{"formula": "Zn2InGa2As3Te2", "sg": "C2", "xc": "r²SCAN+rVV10", "volume [Å3/atom]": 26}